Computed values

Ge₈NbNi₄TaZr₂ in I4mm | DFT (PBEsol) | bulk modulus 152 GPa
CuCo2Sn2 in Pmma | PET-OMat-S (machine-learned potential) | bulk modulus 129 GPa
AsNiSb in Pmn2₁ | MACE-MPA-0 (machine-learned potential) | bulk modulus 103 GPa
AuMgSc₂ in P4/mmm | HSE06 hybrid DFT | bulk modulus 81 GPa
AuNZr₃ in Pm3̄m | HSE06 hybrid DFT | bulk modulus 173 GPa
Ge₂IrPd in Pmn2₁ | PET-OMAD-S (machine-learned potential) | bulk modulus 164 GPa
CaO₈Sr₃Zn₄ in Pm | rigid-ion Morse (force field) | bulk modulus 93 GPa
AtCl3 in Cmc21 | PET-MAD-S 1.6+D3(BJ) (machine-learned potential) | bulk modulus 12 GPa